[r2SCAN] CaZn9Si2 [I41/amd], (312) surface: surface formation energy = 0.7 J/m2
[r2SCAN] Sr2PtSb2 [Cmc21], (010) surface (remark: may be polar): surface formation energy = 0.7 J/m2